First-principles data

r2SCAN+rVV10 predicts that the reaction Mo(cht)(CO)3 → Mo(cht)(CO)2* + CO* (Mo(cht)(CO)3 = tricarbonyl(cycloheptatriene)molybdenum) at a full inhibitor layer of butylphosphonic acid (bound by BuPO3H2 → PC4H10O3* + ½ H2; 5.6 per nm²), less one molecule per cell, on bare TiN(100) (1.78 nm² cell) (remark: not checked against measurements; a surface atom is drawn up, over an unknown barrier; from a constrained structure, not a true saddle) has an apparent activation energy relative to the separated reactants of 7.68 eV and a transition-state energy difference between the inhibited and uninhibited surfaces (inhibited − uninhibited, each at its best site) of 8.74 eV.

HSE06-D3(BJ)//r2SCAN+rVV10 gives the reaction [C5H7O2]* + MoOCl4 → Cl* + [C5H7O2]MoOCl3* at a full inhibitor layer of acetylacetone (enol) (bound by Hacac + OH* → C5H7O2* + H2O; 3.6 per nm²) on a-Al2O3 slab with 7.2 surface OH per nm² (cell footprint 1.11 nm²) (remark: not checked against measurements; a higher saddle may lie on the way; an unconfirmed saddle; one patch of a glass that a learned potential made; the slab has a lower form) an apparent activation energy relative to the separated reactants of 2.21 eV.

rev-vdW-DF2//r2SCAN+rVV10 gives the reaction [C2H3O2]* + HfCp2Me2 → Me* + [C2H3O2]Hf(C5H5)2Me* (HfCp2Me2 = bis(cyclopentadienyl)dimethylhafnium) at a full inhibitor layer of acetic acid (bound by AcOH + OH* → C2H3O2* + H2O; 6.7 per nm²), less one molecule per cell, on a-HfO2 slab with 6.7 surface OH per nm² (cell footprint 1.19 nm²) (remark: not checked against measurements; an unconfirmed saddle; one patch of a glass that a learned potential made) an apparent activation energy relative to the separated reactants of 0.95 eV and an activation barrier from the adsorbed state of 1.58 eV.

optB88-vdW//r2SCAN+rVV10 predicts that the reaction [S]* + MoCl5 → Cl* + [S]MoCl4* at a full inhibitor layer of benzenethiol (bound by PhSH → C6H5* + S* + ½ H2; 2.0 per nm²) on clean (110) surface of tungsten (cell footprint 1.48 nm²) (remark: not checked against measurements; from a constrained structure, not a true saddle) has an apparent activation energy relative to the separated reactants of -1.23 eV and an activation barrier from the adsorbed state of 0.57 eV.

r2SCAN+rVV10 predicts that the reaction Si-H* + Ru(cymene)(chd) → Si-Ru(chd)(cymene·H)* (Ru(cymene)(chd) = (1,3-cyclohexadiene)(p-cymene)ruthenium) on Si(100)-(2×1):H with one H per dimer atom (cell footprint 1.18 nm²) (remark: this method missed its lab check on barriers; a higher saddle may lie on the way; a lower path may exist) has an apparent activation energy relative to the separated reactants of 0.33 eV.

optB88-vdW//r2SCAN+rVV10 predicts that the reaction [C5H4N]* + Ru(tmm)(CO)3 → [C5H4N]Ru(tmm)(CO)2* + CO (Ru(tmm)(CO)3 = tricarbonyl(trimethylenemethane)ruthenium) at a full inhibitor layer of pyridine (bound by pyridine → C5H4N* + ½ H2; 4.7 per nm²) on clean (111) surface of copper (cell footprint 1.48 nm²) (remark: not checked against measurements; from a constrained structure, not a true saddle) has an apparent activation energy relative to the separated reactants of 2.38 eV and an activation barrier from the adsorbed state of 3.00 eV.

optB88-vdW//r2SCAN+rVV10 predicts that the reaction [C6H17NSi2]H* + Ru(EtCp)2 → [C6H17NSi2]Ru(EtCp)* + EtCpH (Ru(EtCp)2 = bis(ethylcyclopentadienyl)ruthenium) at a full inhibitor layer of hexamethyldisilazane (bound by SiMe3(NHSiMe3) → Si2C6H18N* + ½ H2; 1.9 per nm²), less one molecule per cell, on bare Ru(0001) (1.57 nm² cell) (remark: not checked against measurements; other bonds change too) has an apparent activation energy relative to the separated reactants of 1.41 eV, a reaction energy before product desorption, relative to the separated reactants of 0.88 eV and a ΔE, separated reactants → separated products of 2.08 eV.

rev-vdW-DF2//r2SCAN+rVV10 predicts that the reaction [C6H4N3]* + HfCl4 → Cl* + [C6H4N3]HfCl3 at a full inhibitor layer of benzotriazole (bound by benzotriazole + OH* → C6H4N3* + H2O; 2.1 per nm²) on a-SiO2 slab with 4.1 surface OH per nm² (cell footprint 1.45 nm²) (remark: not checked against measurements; an unconfirmed saddle; one patch of a glass that a learned potential made; the slab has a lower form) has an apparent activation energy relative to the separated reactants of 0.63 eV and an activation barrier from the adsorbed state of 1.54 eV.

ωB97M-V//r2SCAN+rVV10 gives the reaction MoOF4 → MoOF3* + F* on hydroxylated m-ZrO2(-111) with 4.5 bridging OH/nm² (cell footprint 1.33 nm²) (remark: r2SCAN+rVV10 missed its lab check on barriers) an apparent activation energy relative to the separated reactants of -1.56 eV.

rev-vdW-DF2 on r2SCAN+rVV10 geometries predicts that the reaction Si-CH3 + HF → Si-F + CH4 of one molecule with one Si-CH3 bond in amorphous Si40C44H60 (SiC:H, [H] = 42 at.%) (at one 1.85 Å bond chosen for a low-lying TS, where the attacked Si has 4 C neighbors and the leaving C has 3 H and 1 Si, at 105°, 111° and 116° to the bond) (remark: barely checked against measurements; the glass is a bond-switching model; probably about 0.2 eV too low, to judge by coupled cluster on molecules) has an energy of the transition state with respect to the separated reactants (free molecule and glass) of 1.08 eV and an E_TS − E(lowest state of the molecule beside the bond) of 1.50 eV.

RPBE//r2SCAN+rVV10 gives the reaction MoCl5 → MoCl4* + Cl* on clean (111) surface of platinum (cell footprint 1.07 nm²) (remark: r2SCAN+rVV10 missed its lab check on barriers; its electronic state is in doubt) an apparent activation energy relative to the separated reactants of -0.34 eV.

r2SCAN+rVV10 predicts that the reaction Si-H + H2O → Si-OH + H2 of one molecule with one Si-H bond in a-SiN:H with 20 at.% H (Si44N62H26 model) (one 1.48 Å bond taken as typical, bond lengths at the attacked Si: 1.48 Å to H and 1.73, 1.74, 1.81 Å to N, outgoing H attached to 1 Si) (remark: barely checked against measurements; the glass is a bond-switching model; probably about 0.2 eV too low, to judge by coupled cluster on molecules) has an energy of the transition state with respect to the separated reactants (free molecule and glass) of 1.64 eV and an E_TS − E(lowest state of the molecule beside the bond) of 2.34 eV.

rev-vdW-DF2 on r2SCAN+rVV10 geometries predicts that the reaction Si-CH3 + CH3OH → Si-OCH3 + CH4 of one molecule with one Si-CH3 bond in non-crystalline SiCN hydrogenated to 39 at.% H (cell formula Si36N22C28H54) (attack on Si bonded to 2 N and 2 C, cleaving one 1.87 Å bond to C that carries 3 H and 1 Si, at 109°, 110° and 114° to that bond, site chosen for low TS energy) (remark: barely checked against measurements; the glass is a bond-switching model; probably about 0.2 eV too low, to judge by coupled cluster on molecules) has an energy of the transition state with respect to the separated reactants (free molecule and glass) of 1.20 eV and an E_TS − E(lowest state of the molecule beside the bond) of 1.53 eV.

HSE06-D3(BJ)//r2SCAN+rVV10 gives the reaction Mo(C6H6)2 → Mo(C6H6)* + C6H6 on Cu2O(100) with 5.6 bridging OH/nm² (model of native copper oxide) (cell footprint 1.43 nm²) (remark: r2SCAN+rVV10 missed its lab check on barriers; a higher saddle may lie on the way; a lower path may exist; a structure isn't fully relaxed; an unconfirmed saddle; its electronic state is in doubt) an apparent activation energy relative to the separated reactants of 0.76 eV.

r2SCAN+rVV10 predicts that the reaction Si-O + HCl → Si-Cl + H-O of one molecule with one Si-O bond in porous OSG low-k dielectric (SiCOH) with Si:CH3 = 3:2 (represented by Si27C18O45H54) (one bond chosen as representative, 1.62 Å long, coordination 3 O + 1 C at the attacked Si and 2 Si at the leaving O, angle at that O 141°) (remark: barely checked against measurements; the glass is a bond-switching model; probably about 0.2 eV too low, to judge by coupled cluster on molecules) has an energy of the transition state with respect to the separated reactants (free molecule and glass) of 1.16 eV and an E_TS − E(lowest state of the molecule beside the bond) of 1.50 eV.

rev-vdW-DF2 on r2SCAN+rVV10 geometries gives the reaction As-As + H2O → As-OH + H-As of one molecule with one As-As bond in non-crystalline As2Se3 (at one 2.57 Å bond picked as typical, with the attacked As bonded to 2 Se and 1 As, and the leaving As to 2 Se and 1 As at angles of 96° and 97° to the bond) (remark: barely checked against measurements; a learned potential made the glass; probably about 0.2 eV too low, to judge by coupled cluster on molecules; the highest of 2 saddles; a higher saddle may lie on the way) an energy of the transition state with respect to the separated reactants (free molecule and glass) of 1.82 eV and an E_TS − E(lowest state of the molecule beside the bond) of 2.02 eV.

HSE06-D3(BJ)//r2SCAN+rVV10 predicts that the reaction [C6H4N3]* + MoCl5 → Cl* + [C6H4N3]MoCl4 at a full inhibitor layer of benzotriazole (bound by benzotriazole + NH2* → C6H4N3* + NH3; 3.4 per nm²), less one molecule per cell, on amorphous Si3N4 with 4.3 NH2 and 4.3 NH per nm² (1.16 nm² cell) (remark: not checked against measurements; its edge-sharing tetrahedra may be unusually reactive; one patch of a glass that a learned potential made; the slab has a lower form) has an apparent activation energy relative to the separated reactants of -0.26 eV, an activation barrier from the adsorbed state of 1.18 eV, a reaction energy before product desorption, relative to the separated reactants of -0.88 eV and a ΔE, separated reactants → separated products of 0.29 eV.

r2SCAN+rVV10 gives the reaction Si-O + HF → Si-F + H-O of one molecule with one Si-O bond in amorphous SiOCN with 11% H (modelled as Si40O40N18C10H14) (at one 1.63 Å bond picked as typical, with the attacked Si bonded to 2 O, 1 N and 1 C, and the leaving O to 2 Si at an angle of 126° to the bond) (remark: barely checked against measurements; the glass is a bond-switching model; probably about 0.2 eV too low, to judge by coupled cluster on molecules; the attacked bond doesn't fully break) an energy of the transition state with respect to the separated reactants (free molecule and glass) of 1.12 eV and an E_TS − E(lowest state of the molecule beside the bond) of 1.90 eV.

rev-vdW-DF2//r2SCAN+rVV10 gives the reaction [C2H3O2]* + MoO2Cl2 → Cl* + [C2H3O2]MoO2Cl at a full inhibitor layer of acetic acid (bound by AcOH + OH* → C2H3O2* + H2O; 3.4 per nm²), less one molecule per cell, on amorphous WO3, OH coverage 4.1 nm⁻² (native WOx model) (cell footprint 1.46 nm²) (remark: not checked against measurements; from a constrained structure, not a true saddle; one patch of a glass that a learned potential made) an apparent activation energy relative to the separated reactants of 1.39 eV and an activation barrier from the adsorbed state of 2.03 eV.

r2SCAN+rVV10 predicts that the reaction Ta-O + HF → Ta-F + H-O of one molecule with one Ta-O bond in non-crystalline Ta2O5 (one bond selected for low E_TS, r = 2.01 Å, CN(attacked Ta) = 5 O, CN(leaving O) = 3 Ta, θ(Ta–O–Ta) = 100° and 141° relative to the bond) (remark: barely checked against measurements; a learned potential made the glass; probably about 0.2 eV too low, to judge by coupled cluster on molecules; the search is unsure in glasses with a metal; the attacked bond doesn't fully break) has an energy of the transition state with respect to the separated reactants (free molecule and glass) of -0.26 eV and an E_TS − E(lowest state of the molecule beside the bond) of 0.44 eV.

optB88-vdW//r2SCAN+rVV10 predicts that the reaction N-H* + Ru(PhEt)(Et-chd) → N-Ru(PhEt)(Et-chd·H)* (Ru(PhEt)(Et-chd) = (1-ethyl-1,4-cyclohexadiene)(ethylbenzene)ruthenium) on AlN(0001), with NH2 on three in four of the top Al atoms and NH3 on the rest (1.00 nm² cell) (remark: r2SCAN+rVV10 missed its lab check on barriers; a lower path may exist; the polar slab has an unscreened field) has an apparent activation energy relative to the separated reactants of 1.56 eV.

PBE0-D3(BJ) on r2SCAN+rVV10 geometries gives the reaction B-C + H2 → B-H + H-C of one molecule with one B-C bond in amorphous SiBCN network in which 8% of the atoms are hydrogen (simulation cell Si28B24N54C8H10) (one 1.64 Å bond picked for low TS energy, with 1 N and 2 C on the attacked B and 2 B and 2 Si on the leaving C, whose other bonds make 91°, 117° and 121° with the reacting bond) (remark: barely checked against measurements; the glass is a bond-switching model; other bonds change too; this glass's gap and easiest reactions may be those of defects; probably about 0.2 eV too low, to judge by coupled cluster on molecules) an energy of the transition state with respect to the separated reactants (free molecule and glass) of 0.47 eV and an E_TS − E(lowest state of the molecule beside the bond) of 0.65 eV.

HSE06-D3(BJ)//r2SCAN+rVV10 gives the reaction O-[C6H11]* + MoO2Cl2 → O-MoOCl2(O[C6H11])* at a full inhibitor layer of 3-hexyne (bound by hexyne + H* → C6H11*; 2.7 per nm²) on amorphous MoO3 with 4.1 OH/nm² (model of the native oxide on Mo) (cell footprint 1.46 nm²) (remark: not checked against measurements; one patch of a glass that a learned potential made) an apparent activation energy relative to the separated reactants of 0.49 eV, an activation barrier from the adsorbed state of 1.21 eV and a reaction energy before product desorption, relative to the separated reactants of -0.95 eV.

r2SCAN on r2SCAN+rVV10 geometries predicts that the reaction Si-O + H2O → Si-OH + H-O of one molecule with one Si-O bond in non-crystalline Si4O5N2 (one bond chosen as representative, 1.61 Å long, coordination 3 O + 1 N at the attacked Si and 2 Si at the leaving O, angle at that O 149°) (remark: barely checked against measurements; a learned potential made the glass; probably about 0.2 eV too low, to judge by coupled cluster on molecules) has an energy of the transition state with respect to the separated reactants (free molecule and glass) of 2.06 eV and an E_TS − E(lowest state of the molecule beside the bond) of 2.01 eV.